DFT results

Compound & System & Functional & Remark & Zr 3d5/2 XPS peak position on a binding-energy scale zeroed at the adsorbate-free surface's vacuum level and calibrated with one measured line [eV] \\
\hline
ZrO2(-111) (monoclinic, hydroxylated, bridging OH at 4.5 nm⁻²) & surface Zr atom (bonded to 6 O; 1.8 Å below the adsorbate-free surface's top heavy atom) beside reacted XeF2 (split into Xe (with no bond to the surface) and 2 × F (on Zr)), coverage 0.75 per nm² & r2SCAN ΔSCF on r2SCAN+rVV10 geometries & its lab check passed, but had no case like this; its calibration, in a metal, may not carry over; other products may be lower; less sure for a transition metal in a compound & 186.10 \\
surface-hydroxylated (0001) α-Al2O3 (areal density of bridging OH = 15.3 nm⁻²) & Zr atom (in Cl2Zr; bonded to 2 Cl, and to 4 O of the surface) of the adsorbed product of the step O-H* + O-ZrCl3* → (O)2ZrCl2* + HCl (earlier: ZrCl4 binds at O-H and loses Cl as HCl), coverage 0.73 per nm² & r2SCAN ΔSCF on r2SCAN+rVV10 geometries & its lab check passed, but had no case like this; its calibration, in a metal, may not carry over; the product may have lower forms; less sure for a transition metal in a compound & 185.76 \\